Simulation summary

According to r2SCAN+rVV10, Cs2PoO3 (P-3) has a hole mass (in the ab plane) of 4.8 m_e and a hole mass (along c) of 2.3 m_e.
At the r2SCAN level, B2 Ba1 O6 Pt1 (No. 148) shows a hole mass (in the ab plane) of 2.4 m_e and a hole mass (along c) of 2.7 m_e.
According to r2SCAN, Er1 Mg1 S4 Y1 (No. 74) has a hole mass (along a) of 1.1 m_e, a hole mass (along c) of 1.3 m_e and a hole mass (along b) of 1.4 m_e.
According to r2SCAN, CsRbPdF4 (Pmmm) has a hole mass (along a) of 0.76 m_e.
At the r2SCAN+U level, Cd2 Co1 Na3 O6 (No. 12) shows a hole mass (along b) of 2.5 m_e, a hole mass (at 7° from a) of 5.0 m_e and a hole mass (at 7° from the normal to the ab plane) of 10 m_e.
According to r2SCAN, O6 Ru1 Sb1 Sn1 (No. 102) has a hole mass (in the ab plane) of 2.5 m_e.
According to r2SCAN+rVV10, Cl1 Cu3 I2 (No. 44) has a hole mass (along a) of 0.54 m_e, a hole mass (along c) of 1.2 m_e and a hole mass (along b) of 2.9 m_e.
At the r2SCAN+U level, Co1 O8 V3 (No. 45) shows a hole mass (along c) of 4.3 m_e.